Calculated properties

AlHf2N5TiW (Imm2) (under uniaxial strain of +1% in the [010] direction) was studied in r2SCAN, where its density of states within about 0.2 eV of the Fermi level equals 0.359 states/eV per atom, its energy relative to the unstrained cell equals 1.625 meV/atom and its uniaxial stress, positive in tension equals 5.075 GPa.

NaGaTe2 (R-3m) (in the NaScTe2 lattice) was studied in r2SCAN (remark: doubtful), where its density of states within about 0.2 eV of the Fermi level equals 0.245 states/eV per atom.

TaNiB (Cmcm) (at 8 GPa) was studied in r2SCAN, where its density of states within about 0.2 eV of the Fermi level equals 0.316 states/eV per atom.

Within LDA+SOC, fluorite-type Sn$_2$Pt ((111) biaxial strain, ε = -1.5%) is found to have a density of states within about 0.2 eV of the Fermi level of 0.375 states/eV per atom and a mean Fermi velocity of 7.939 10⁵ m/s.